A nanosheet of trigonal AgInP$_2$Se$_6$ [P-31c] (1-layer) was studied in r2SCAN+D3(BJ), where its conduction-band effective mass equals 0.25 m₀.

The (010) surface of Zr2CoSi2 [C2/m] (5.8 Å film) was studied in PET-OMat-S (machine-learned potential), where its surface formation energy equals 2.2 J m⁻².

The $\mathrm{P_{S}}$ defect in a sheet of In$_2$STe (substituted fraction x = 1/9) was studied in r2SCAN+rVV10, where its computed widest band gap in the vicinity of the Fermi level equals 0.888 eV and its computed energy separation between the highest filled and lowest empty states equals 0.289 eV.

Within r2SCAN, Ba2Au6Tl3In3 [Pm] (remark: doubtful: the differences between the cells may be largely numerical noise or rounding) is found to have a VRH shear modulus G of 21.38 GPa and a Hill-averaged Young's modulus of 57.04 GPa.

Within PET-OMat-S (machine-learned potential), monoclinic CsRbH<sub>2</sub>Br<sub>3</sub>Cl [C2] is found to have a transverse wave speed c$_T$ in a polycrystalline solid of 1.211 km/s and a Debye characteristic temperature from elastic data of 124.4 K.

The (0001) surface of rhombohedral Ag$_3$Mg$_2$Sc$_2$ [R-3m] (7.1 Å thin film) was studied in r2SCAN (remark: doubtful), where its work function φ equals 3.7 eV.

Within PBEsol, Mo substituting for Fe (next to 4 Fe and 8 Ni) in Fe3Ni5 [Cmmm] (1 in 12) (remark: doubtful) is found to have a near-Fermi-level density of states (DOS, window half-width ≈ 0.4 eV) of 0.934 states/eV per atom, a spin polarization near the Fermi level of -42.87 %, a net spin magnetization integrated over the cell of 39.03 μB and a largest on-site spin moment of 2.716 μB.

Within optPBE-vdW, trigonal Al$_6$Ga$_2$N$_7$P [P3m1] is found to have a near-Fermi-level density of states (DOS, window half-width ≈ 0.4 eV) of 0.060 states/eV per atom.